Simulation summary

compound  space group  system  measured  method  remark  result
monoclinic HfVMo2 intermetallic  P2/m  Ta substituting for vanadium, x_Ta = 25%  -  RPBE  -  DOS near EF (about ±0.4 eV) 1.001 states/eV per atom
rhombohedral TaNbC2 (tantalum niobium carbide)  R-3m  Mo substituting for Nb, 1 of 7 replaced  -  vdW-DF  -  DOS near EF (about ±0.4 eV) 0.341 states/eV per atom
rhombohedral ZrTaSi2 (zirconium tantalum silicide)  R-3m  neutral interstitial H atom, 28-atom simulation cell  -  r2SCAN meta-GGA  -  DOS near EF (about ±0.4 eV) 0.453 states/eV per atom
trigonal PtSTe  P3m1  Bi substituting for Te, 1 of 9 replaced  -  PBE+D3(BJ)  -  DOS near EF (about ±0.4 eV) 0.257 states/eV per atom
Nb2CSn MAX phase  -  -  -  PBE+SOC  -  DOS near EF (about ±0.4 eV) 0.488 states/eV per atom
trigonal ZrSnTe4 (zirconium tin telluride)  P3m1  neutral missing Te atom (site 1 of 4), 24-atom simulation cell  -  DFT (PBE)  -  DOS near EF (about ±0.4 eV) 0.569 states/eV per atom
rhombohedral RuPdSi4 (ruthenium palladium silicide)  R-3m  As substituting for Si (10-fold site), x_As = 3.57%  -  DFT (PBEsol)  -  DOS near EF (about ±0.4 eV) 0.353 states/eV per atom
Ni3PdGeSi3  Pm  -  -  DFT (PBEsol)  -  DOS near EF (about ±0.4 eV) 0.293 states/eV per atom; ΔH_mix relative to Ni4GeSi3 (Pm) and Pd4GeSi3 (Pm) 19.43 meV per atom
rhombohedral Ta3Nb2C5 (tantalum niobium carbide)  R-3m  Hf substituting for Ta (site 1 of 2), x_Hf = 16.7%  -  DFT (PBE)  -  DOS near EF (about ±0.4 eV) 0.327 states/eV per atom
trigonal GeSi3C3Sn  P3m1  Sb substituting for Ge, 1 of 4 replaced  -  r2SCAN meta-GGA  -  DOS near EF (about ±0.4 eV) 0.167 states/eV per atom
monoclinic GeSi9C4  Cm  P substituting for Si (site 4 of 9), 1 of 18 replaced  -  GFN1-xTB (tight binding)  -  DOS near EF (about ±0.4 eV) 0.189 states/eV per atom
trigonal SrAl2Si2 (strontium aluminum silicide)  P-3m1  Zn substituting for Al, 1 of 12 replaced  -  DFT (PBE)  -  DOS near EF (about ±0.4 eV) 0.175 states/eV per atom
B2 CoAl  Pm-3m  Ru substituting for Co, 25% Ru  -  SCAN  doubtful: the average over energy may be far from the value at the Fermi level itself, and can even change the other way  DOS near EF (about ±0.4 eV) 0.245 states/eV per atom
trigonal Co3Ni4Cu3 intermetallic  P3m1  -  -  r2SCAN meta-GGA  -  DOS near EF (about ±0.4 eV) 0.785 states/eV per atom; near-EF spin polarization -60.02 %; largest single-site spin moment (m_max) 2.002 μ_B
Pt  Fm-3m  -  -  rSCAN  doubtful  DOS near EF (about ±0.4 eV) 1.513 states/eV per atom
hexagonal TaTiB4 (tantalum titanium boride)  P6/mmm  -  -  DFT (PBE)  -  DOS near EF (about ±0.4 eV) 0.244 states/eV per atom
cubic In4SeS3  Pm-3m  -  -  r2SCAN meta-GGA  -  DOS near EF (about ±0.4 eV) 0.421 states/eV per atom; highest Gamma-point phonon wavenumber of the calculated cell 191.0 cm^-1
Pt2S2SeTe  P3m1  -  -  rev-vdW-DF2  -  DOS near EF (about ±0.4 eV) 0.260 states/eV per atom
monoclinic Sn6Ge3Si5  Cm  -  -  DFT (PBEsol)  -  DOS near EF (about ±0.4 eV) 0.108 states/eV per atom
hexagonal MoVS4 (molybdenum vanadium sulfide)  P-6m2  Sc substituting for vanadium, 1 of 4 replaced  -  DFT-LDA  doubtful: a missing or small moment may come from starting with too little spin, or none  DOS near EF (about ±0.4 eV) 0.371 states/eV per atom
calcite-type FeBO3  R-3c  -  ordered moment 4.7 μB (for Fe, 77 K)  vdW-DF-C09  not the ground state  DOS near EF (about ±0.4 eV) 0.611 states/eV per atom; near-EF spin polarization -45.74 %; largest single-site spin moment (m_max) 3.812 μ_B
Cr2GaC MAX phase  P63/mmc  N substituting for C, 12.5% N  -  DFT (PBEsol)  -  DOS near EF (about ±0.4 eV) 0.930 states/eV per atom
rhombohedral TiHfCN  R3m  neutral C-on-N antisite defect, 28-atom simulation cell  -  DFT (PBE)  -  DOS near EF (about ±0.4 eV) 0.284 states/eV per atom
Be2YN2Br  P-6m2  Te substituting for Br, 1 in 4  -  DFT (PBE)  doubtful: the average over energy may be far from the value at the Fermi level itself, and can even change the other way  DOS near EF (about ±0.4 eV) 0.272 states/eV per atom